Simulation summary

compound; case; theory; remark; result
O vacancy near the interface of HfO2/SiO2 on Si(001) (model 2); 0.8 Å into the amorphous SiO2 from interface 1, the upper (001) face of Si against SiO2, total charge 0, reaction: Si-Si + H2O → Si-OH + H-Si; RPBE; "one path at one site in one model; not checked against measurements"; "forward barrier 1.25 eV; reverse barrier 2.60 eV; reaction energy (final less initial state) -1.35 eV"
an O vacancy near the interface of amorphous HfO2 on amorphous In3GaZn2O8; 1.2 Å into the amorphous In3GaZn2O8 from interface 1, total charge +1, reaction: H in the O vacancy → the vacancy + H on a nearby anion; r²SCAN; "one path at one site in one model; not checked against measurements"; forward barrier 0.84 eV
Si DB backed by three O atoms near the Si0.75Ge0.25(001)/SiO2 interface, Si0.75Ge0.25 strained to Si; 3.6 Å into the amorphous SiO2 from interface 2, total charge 0, reaction: Si-H + HF → Si-F + H2; HISS; "one path at one site in one model; not checked against measurements"; forward barrier 1.88 eV
Si dangling bond back-bonded to one Ge, one O and one Si near the interface of HfO2/SiO2 on Si0.5Ge0.5(001) pseudomorphically strained to Si; 0.7 Å into the Si0.5Ge0.5 from interface 1, the upper (001) face of Si0.5Ge0.5 against SiO2, total charge 0, reaction: Si• + H2O → Si-OH + H; r2SCAN+rVV10; "one path at one site in one model; the released atom ends up bonded, not free; not checked against measurements"; forward barrier 1.93 eV
regular Si-Si bond near the interface of SiO2 on relaxed Si0.25Ge0.75(001); 0.7 Å into the Si0.25Ge0.75 from interface 2, total charge +1, reaction: Si-H-Si → Si-Si + H on a nearby anion; r²SCAN; "one path at one site in one model; not checked against measurements"; forward barrier 1.90 eV
SiO2/Si(110); Si dangling bond (backed by three Si, a centre of the Pb family) near the interface, 0.9 Å into the Si from interface 1, total charge 0, reaction: Si• + H2 → Si-H + H; RPBE; "one path at one site in one model; the released atom ends up bonded, not free; the same calculation in HSE06 missed its lab check"; "forward barrier 1.08 eV; reverse barrier 0.97 eV; reaction energy (final less initial state) 0.12 eV"
an O vacancy near the interface of amorphous HfO2 on amorphous InGa3Zn2O8; 6.3 Å into the amorphous InGa3Zn2O8 from interface 2, total charge +2, reaction: H in the O vacancy + H on a nearby anion → the vacancy + H2; HISS; "one path at one site in one model; an end point may not be fully relaxed; may include a change elsewhere in the stack; not checked against measurements"; "forward barrier 2.53 eV; reverse barrier 0.27 eV; reaction energy (final less initial state) 2.26 eV"
missing O atom near the interface of a Si4O5N2 film on Si(001); 0.3 Å into the amorphous Si4O5N2 from interface 1, total charge 0, reaction: Si-Si + HCl → Si-Cl + H-Si; HSE; "one path at one site in one model; not checked against measurements"; "forward barrier 1.79 eV; reverse barrier 1.73 eV; reaction energy (final less initial state) 0.06 eV"
dangling bond of N3≡Si• type near the Si3N4 interface with both polar faces of GaN; 1.0 Å into the amorphous Si3N4 from interface 2, the N face, (000-1), of GaN against Si3N4, total charge 0, reaction: Si-H + H2O → Si-OH + H2; HISS; "one path at one site in one model; not checked against measurements"; "forward barrier 2.04 eV; reverse barrier 1.68 eV; reaction energy (final less initial state) 0.36 eV"
S vacancy near the interface of amorphous HfO2 on monolayer MoS2; 1.5 Å into the monolayer MoS2 from interface 1, total charge 0, reaction: the S vacancy + H2 → 2 H on its cations; HISS; "one path at one site in one model; a lower spin state wasn't relaxed; not checked against measurements"; "forward barrier 0.14 eV; reverse barrier 0.83 eV; reaction energy (final less initial state) -0.69 eV"
missing O atom near the interface of a HfO2 film on Si(001); 1.1 Å into the amorphous HfO2 from interface 1, the upper (001) face of Si against HfO2, total charge +1, reaction: H in the O vacancy → the vacancy + H on a nearby anion; HISS; "one path at one site in one model; not checked against measurements"; forward barrier 1.72 eV
near-interface N dangling bond back-bonded to two Si and one Ga for Si3N4 on polar Al0.25Ga0.75N faces; 1.1 Å into the amorphous Si3N4 from interface 1, the metal face, (0001), of Al0.25Ga0.75N against Si3N4, total charge 0, reaction: N-H + H′2 → N-H′ + HH′; HISS; "one path at one site in one model; an end point may not be fully relaxed; more than one step, with one saddle converged; the path dips below its start; not checked against measurements"; forward barrier 1.87 eV
an O vacancy near the interface of HfO2/SiO2 on Si0.75Ge0.25(001) strained to Si; 0.3 Å into the Si0.75Ge0.25 from interface 1, the upper (001) face of Si0.75Ge0.25 against SiO2, total charge +1, reaction: Si-H-Si → Si-Si + H on a nearby anion; r²SCAN; "one path at one site in one model; not checked against measurements"; forward barrier 2.24 eV
O vacancy near the monoclinic-HfO2(001)/amorphous-SiO2 interface; 1.5 Å into the monoclinic HfO2 from interface 1, total charge +2, reaction: H in the O vacancy + H on a nearby anion → the vacancy + H2; r²SCAN; "one path at one site in one model; not checked against measurements"; "forward barrier 1.54 eV; reverse barrier 0.20 eV; reaction energy (final less initial state) 1.34 eV"
C dangling bond back-bonded to three Si atoms near the interface of SiO2 on the polar (0001) and (000-1) faces of 4H-SiC; 0.8 Å into the 4H-SiC from interface 2, the C face, (000-1), of 4H-SiC against SiO2, total charge -1, reaction: C-H + H in a bond of the channel → bare C + H2; HISS; "one path at one site in one model; the bonds that change differ from those named; an end point may not be fully relaxed; more than one step, with one saddle converged; the reactants have a lower arrangement; the same calculation in HSE06 missed its lab check"; forward barrier 0.71 eV
oxygen vacancy near the a-SiO2/a-InGaZnO4 interface (model 2); 1.8 Å into the amorphous SiO2 from interface 1, total charge 0, reaction: Si-Si + H2 → Si-H + H-Si; HSE; "one path at one site in one model; may include a change elsewhere in the stack; not checked against measurements"; "forward barrier 1.62 eV; reverse barrier 3.42 eV; reaction energy (final less initial state) -1.80 eV"
vacant O site near the boundary between non-crystalline HfO2 and non-crystalline Al2O3; 0.9 Å into the amorphous HfO2 from interface 1, total charge 0, reaction: among the atoms of the O vacancy + H2, a step that breaks Hf-H, Hf-H and Al-H and forms Hf-H, Hf-H and Al-H; HSE; "one path at one site in one model; a more direct path may be much lower; not checked against measurements"; "forward barrier 1.72 eV; reverse barrier 1.72 eV"
vacant O site near the boundary between non-crystalline Al2O3 and non-crystalline InGa3Zn2O8; 4.9 Å into the amorphous InGa3Zn2O8 from interface 1, total charge 0, reaction: the O vacancy + H2 → 2 H on its cations; r²SCAN; "one path at one site in one model; not checked against measurements"; "forward barrier 0.81 eV; reverse barrier 1.05 eV; reaction energy (final less initial state) -0.24 eV"
vacant O site near the boundary between non-crystalline HfO2 and non-crystalline In2O3; 2.0 Å into the amorphous HfO2 from interface 1, total charge +2, reaction: H in the O vacancy + H on a nearby anion → the vacancy + H2; r²SCAN; "one path at one site in one model; the H2 is bound to the site; not checked against measurements"; forward barrier 0.88 eV
dangling bond of N3≡Ga• type near the SiO2 interface with both polar faces of GaN; 0.7 Å into the GaN from interface 1, the Ga face, (0001), of GaN against SiO2, total charge 0, reaction: Ga• + H2 → Ga-H + H; HSE; "one path at one site in one model; the released atom ends up bonded, not free; an end point may not be fully relaxed; not checked against measurements"; "forward barrier 0.93 eV; reverse barrier 0.26 eV; reaction energy (final less initial state) 0.67 eV"
Si2=N• dangling bond near the Si3N4/Si(001) interface; 1.6 Å into the amorphous Si3N4 from interface 2, total charge 0, reaction: N-H → bare N + H in a nearby bond; HSE; "one path at one site in one model; not checked against measurements"; forward barrier 3.16 eV
unsaturated bond on a Ge atom bonded to three other Ge atoms, close to the interface of GeO2 on Ge(001); 0.9 Å into the Ge from interface 1, total charge 0, reaction: Ge-H + H2O → Ge-OH + H2; r²SCAN; "one path at one site in one model; not checked against measurements"; forward barrier 1.76 eV
Ga DB (As_2O back-bonded) near Al2O3/In0.5Ga0.5As(001) with cation termination; 0.5 Å into the In0.5Ga0.5As from interface 1, the upper cation-terminated (001) face of In0.5Ga0.5As against Al2O3, total charge 0, reaction: Ga• + H2 → Ga-H + H; LC-ωPBE; "one path at one site in one model; the released atom ends up bonded, not free; not checked against measurements"; forward barrier 0.96 eV
unsaturated bond on a Ge atom bonded to three other Ge atoms, close to the interface of Al2O3 on Ge(001); 0.7 Å into the Ge from interface 1, the upper (001) face of Ge against Al2O3, total charge 0, reaction: Ge-H → bare Ge + H in a nearby bond; HISS; "one path at one site in one model; the bonds that change differ from those named; may include a change elsewhere in the stack; more than one step, with one saddle converged; not checked against measurements"; "forward barrier 1.62 eV; reverse barrier 0.52 eV"
an As dangling bond (backed by two Ga) near the interface of Al2O3 on As-terminated GaAs(001); 0.7 Å into the GaAs from interface 1, the upper As-terminated (001) face of GaAs against Al2O3, total charge 0, reaction: among the atoms of As• + HF, a step that breaks As-As, O-Al and F-H and forms As-H, As-As and Al-F; HISS; "one path at one site in one model; a more direct path may be much lower; an end point may not be fully relaxed; may include a change elsewhere in the stack; not checked against measurements"; forward barrier 0.37 eV
host-network oxygen near the interface of a-In3GaZn2O8 covered by a-Al2O3; 1.4 Å into the amorphous Al2O3 from interface 2, total charge +1, reaction: O-H → H on another O, sought towards the channel's middle; HISS; "one path at one site in one model; not checked against measurements"; "forward barrier 0.75 eV; reverse barrier 2.23 eV; reaction energy (final less initial state) -1.49 eV"
an O vacancy near the interface of orthorhombic Hf0.5Zr0.5O2(100) on amorphous SiO2; 1.8 Å into the orthorhombic Hf0.5Zr0.5O2 from interface 1, total charge 0, reaction: the O vacancy + H2 → 2 H on its cations; HISS; "one path at one site in one model; an end point may not be fully relaxed; more than one step, with one saddle converged; not checked against measurements"; forward barrier 0.57 eV
regular network Ga-O bond near the interface of a-InGaZnO4 with an a-Al2O3 overlayer; 2.3 Å into the amorphous InGaZnO4 from interface 1, total charge 0, reaction: among the atoms of Ga-O + HF, a step that breaks Ga-O and O-H and forms O-H; r²SCAN; "one path at one site in one model; a more direct path may be much lower; not checked against measurements"; "forward barrier 0.46 eV; reverse barrier 0.62 eV"
a regular O atom near the interface of amorphous Al2O3 on amorphous InGaZn4O7; 0.2 Å into the amorphous Al2O3 from interface 1, total charge +1, reaction: O-H → H on another O, sought towards the channel's middle; HISS; "one path at one site in one model; the reactants have a lower arrangement; not checked against measurements"; "forward barrier 1.10 eV; reaction energy (final less initial state) -0.28 eV"
a Si dangling bond (backed by two Si and one O) near the interface of Al2O3 on Si(001); 0.6 Å into the Si from interface 2, the lower (001) face of Si against Al2O3, total charge +1, reaction: Si-H + H in a bond of the channel → bare Si + H2; r²SCAN; "one path at one site in one model; the same calculation in HSE06 missed its lab check"; "forward barrier 0.99 eV; reverse barrier 0.86 eV; reaction energy (final less initial state) 0.13 eV"
unsaturated bond on a Ge atom bonded to three other Ge atoms, close to the interface of SiO2 on Ge(001); 0.7 Å into the Ge from interface 1, total charge +1, reaction: Ge-H + H in a bond of the channel → bare Ge + H2; r²SCAN; "one path at one site in one model; not checked against measurements"; "forward barrier 0.88 eV; reverse barrier 0.70 eV; reaction energy (final less initial state) 0.18 eV"
near-interfacial oxygen vacancy in the Al2O3/GaN(0001) system; 0.8 Å into the amorphous Al2O3 from interface 1, the Ga face, (0001), of GaN against Al2O3, total charge 0, reaction: the O vacancy + H2 → 2 H on its cations; HSE; "one path at one site in one model; not checked against measurements"; "forward barrier 1.25 eV; reverse barrier 2.16 eV; reaction energy (final less initial state) -0.90 eV"